First-principles data

Within optB88-vdW//rev-vdW-DF2, the reaction AlCl3* → AlCl2* + Cl* on Al/Co-terminated CoAl(110) precovered with 6.6 CO per nm² (0.91 nm² cell) (remark: the same calculation in rev-vdW-DF2 missed its lab check on clean surfaces' barriers; the saddle has no imaginary mode on a rigid slab; the layer rearranges into a higher form than its reference, and a lower one may exist) is found to have a transition-state energy relative to the gas-phase reactant of -0.26 eV and a transition-state destabilisation relative to the clean surface, both energies referenced to the gas (positive = less stable) of 1.27 eV.
the reaction Ru(cymene)(chd)* → Ru(cyclo[C(C(CH3)2)CHCHC(CH3)CHCH])(chd)* + H* on Ru(0001) precovered with 5.7 CO per nm² (1.59 nm² cell, chd: 1,3-cyclohexadiene, cymene: p-cymene) was studied in rev-vdW-DF2 (remark: this method missed its lab check on clean surfaces' barriers; any barrier to entering the layer is left out), where its transition-state energy relative to the gas-phase reactant equals -1.63 eV.
Within r2SCAN+rVV10//rev-vdW-DF2, the reaction SiH3CH3* → CH3* + SiH3* on Si-terminated CoSi2(111) precovered with 3.4 acac per nm² (1.49 nm² cell, acac: acetylacetonate) (remark: the same calculation in rev-vdW-DF2 missed its lab check on clean surfaces' barriers; the layer has a lower arrangement that the search missed; the surface itself rearranges; the layer rearranges into a higher form than its reference, and a lower one may exist; the barrier may be too low, as DFT didn't follow the whole path) is found to have a transition-state energy relative to the gas-phase reactant of 0.73 eV.
Within RPBE//rev-vdW-DF2, the reaction SiBrI3* → SiI3* + Br* on Si/Ti-terminated C54-TiSi2(131) (axes a < b < c) (remark: it probably has a faster way to split; only an estimate, as no saddle converged; a reactant or product has no intact minimum) is found to have a transition-state energy relative to the gas-phase reactant of -1.04 eV.
Within RPBE//rev-vdW-DF2, the dissociation of adsorbed AlHCl2 into adsorbed AlHCl and Cl on Co(0001) (remark: the saddle has no imaginary mode on a rigid slab) is found to have a transition-state energy relative to the gas-phase reactant of -0.52 eV.
AlH(CH3)2* dissociation to Al(CH3)2* and H* on the Al/Sc-terminated Al3Sc(111) surface at a preadsorbed Br coverage of 8.6 nm⁻² (A = 1.16 nm²) was studied in optB88-vdW//rev-vdW-DF2 (remark: the same calculation in rev-vdW-DF2 missed its lab check on clean surfaces' barriers; the saddle has no imaginary mode on a rigid slab; any barrier to entering the layer is left out), where its transition-state energy relative to the gas-phase reactant equals -0.88 eV.
Within RPBE//rev-vdW-DF2, the reaction MoH2(EtCp)2* → MoH2(cyclo[C(CH2CH2)CHCHCHCH])(EtCp)* + H* on Mo(110) precovered with 9.1 O per nm² (1.75 nm² cell) is found to have a transition-state energy relative to the gas-phase reactant of 0.90 eV and a transition-state destabilisation relative to the clean surface, both energies referenced to the gas (positive = less stable) of 2.06 eV.
Within rev-vdW-DF2, the reaction Cu(hfac)(cod)* → Cu(cyclo[CH2CH2CHCHCH2CHCHCH])(hfac)* + H* on Al-terminated θ-CuAl2(001) precovered with 3.8 CH3 per nm² (1.83 nm² cell, cod: 1,5-cyclooctadiene, hfac: hexafluoroacetylacetonate) (remark: this method missed its lab check on clean surfaces' barriers; the surface itself rearranges; the search may have missed a lower arrangement of the layer) is found to have a transition-state energy relative to the gas-phase reactant of -1.54 eV.
Within r2SCAN+rVV10//rev-vdW-DF2, HBr* decomposition into Br* and H* on the Si-terminated (112) surface of the tetragonal polymorph of MoSi2 precovered with 6.5 Br atoms per nm² (A = 1.24 nm²) (remark: the same calculation in rev-vdW-DF2 missed its lab check on clean surfaces' barriers; the layer has a lower arrangement that the search missed; the surface itself rearranges) is found to have a transition-state energy relative to the gas-phase reactant of 0.05 eV and a transition-state destabilisation relative to the clean surface, both energies referenced to the gas (positive = less stable) of 0.29 eV.
Within r2SCAN+rVV10//rev-vdW-DF2, N2H4* → 2 NH2* on Cl-precovered Ir(111) (7.8 Cl/nm²) (A = 1.03 nm²) (remark: the same calculation in rev-vdW-DF2 missed its lab check on clean surfaces' barriers; the search may have missed a lower arrangement of the layer; any barrier to entering the layer is left out; the saddle is mainly another motion than the bond's breaking) is found to have a transition-state energy relative to the gas-phase reactant of -1.24 eV.
Rh(hfac)(CO)2(ads) → Rh(hfac)(CO)(ads) + CO(ads) on Rh(111) bearing 23.5 B atoms per square nanometre (1.57 nm² cell, hfac: hexafluoroacetylacetonate) was studied in rev-vdW-DF2 (remark: this method missed its lab check on clean surfaces' barriers; the layer has a lower arrangement that the search missed; the barrier may be too high, as the path starts above the reactants' lowest state; the surface itself rearranges; the search may have missed a lower arrangement of the layer), where its transition-state energy relative to the gas-phase reactant equals -2.87 eV and its transition-state destabilisation relative to the clean surface, both energies referenced to the gas (positive = less stable) equals 0.11 eV.
Within optB88-vdW//rev-vdW-DF2, the formation of SiHCl2* and Cl* from SiHCl3* on the Ni/Si-terminated NiSi(111) slab with CH2CHCH2 preadsorbed at a surface density of 1.7 nm⁻² (A = 1.16 nm²) (remark: the same calculation in rev-vdW-DF2 missed its lab check on clean surfaces' barriers; any barrier to entering the layer is left out; the saddle is mainly another motion than the bond's breaking) is found to have a transition-state energy relative to the gas-phase reactant of -0.28 eV.